Cl-terminated Si(100)-(2×1) (one Cl per dimer atom), etch step (*Si)2(*SiCl)SiCl + Br2(g) → (*Si)2SiBrCl + *SiBrCl (Br2 breaking the Si-Si dimer bond), lateral cell size: 1.18 nm² by RPBE//r2SCAN+rVV10 (remark: r2SCAN+rVV10 missed its lab check on barriers; a lower path may exist) => activation barrier relative to the adsorbed reactants 1.23 eV, transition state energy E$_{TS}$ referenced to the free reactants 1.35 eV, largest energy rise from any state to a later one on the reaction profile (overall barrier) 1.55 eV
amorphous SiO2 with 4.1 OH per nm², etch step (*O)3SiF + H2S(g) → (*O)2SiF(SH) + *OH (H2S breaking the Si-O back bond), at the Si that starts bonded to F at 1.58, O at 1.60, O at 1.61 and O at 1.63 Å, whose 1.63 Å bond breaks, 1.45 nm² cell by rev-vdW-DF2//r2SCAN+rVV10 (remark: r2SCAN+rVV10 missed its lab check on barriers; one patch of a glass that a learned potential made; one site of one small amorphous model; the reference surface relaxed to a lower form; the surface is metastable, as it has a lower form) => activation barrier relative to the adsorbed reactants 1.79 eV, transition state energy E$_{TS}$ referenced to the free reactants 1.38 eV, backward activation energy E$_{a}$,b 1.80 eV, largest energy rise from any state to a later one on the reaction profile (overall barrier) 1.79 eV
Si0.5Ge0.5(100), with OH on each dimer's Si and H on its Ge, on alternate sides of the row, reaction Ge-H* + aniline → Ge-NHPh* + H2, 1.22 nm² cell by rev-vdW-DF2//r2SCAN+rVV10 (remark: r2SCAN+rVV10 missed its lab check on barriers; one random arrangement of the alloy) => activation energy from the adsorbed state 1.65 eV, ΔE$_{TS}$ (vs. separated reactants) 0.93 eV
amorphous Al$_{2}$O$_{3}$ with 7.2×10¹⁴ OH/cm², reaction [C4H4N]* + MoCl5 → Cl* + [C4H4N]MoCl4 at a full inhibitor layer of pyrrole (bound by pyrrole + OH* → C4H4N* + H2O; 2.7 per nm²), less one molecule per cell,, 1.11 nm² periodic slab model by HSE06-D3(BJ)//r2SCAN+rVV10 (remark: not checked against measurements; from a constrained structure, not a true saddle; its electronic state is in doubt; one patch of a glass that a learned potential made; the slab has a lower form) => activation energy from the adsorbed state 0.72 eV
clean TiN(100), reaction [C4H9S]* + Mo(PhEt)2 → [C4H9S]Mo(PhEt)* + PhEt (Mo(PhEt)2 = bis(ethylbenzene)molybdenum) at a full inhibitor layer of butanethiol (bound by BuSH → C4H9S* + ½ H2; 5.6 per nm²), 1.78 nm² periodic slab model by r2SCAN+rVV10 (remark: not checked against measurements; from a constrained structure, not a true saddle; its electronic state is in doubt; the reference layer relaxed to a lower form) => activation energy from the adsorbed state 6.02 eV
amorphous HfO$_{2}$ with 6.7×10¹⁴ OH/cm², reaction C4H10O3P* + H2 → BuPO3H2 + H* at a full inhibitor layer of butylphosphonic acid (bound by BuPO3H2 + OH* → PC4H10O3* + H2O; 3.3 per nm²), 1.19 nm² periodic slab model by optB88-vdW//r2SCAN+rVV10 (remark: r2SCAN+rVV10 missed its lab check on layers' densities and losses; one patch of a glass that a learned potential made) => activation energy from the adsorbed state 1.97 eV, ΔE$_{TS}$ (vs. separated reactants) 1.94 eV, reaction energy between isolated reactants and isolated products 3.79 eV
amorphous Si3N4 with 4.3 NH2 and 4.3 NH per nm², reaction PhSH → SPh* + H* (by S-H scission, opening one of the surface's Si-N bonds; PhSH = benzenethiol), 1.16 nm² cell by rev-vdW-DF2//r2SCAN+rVV10 (remark: r2SCAN+rVV10 missed its lab check on barriers; a lower path may exist; its edge-sharing tetrahedra may be unusually reactive; one patch of a glass that a learned potential made; the slab has a lower form) => activation energy from the adsorbed state 0.67 eV, ΔE$_{TS}$ (vs. separated reactants) -0.09 eV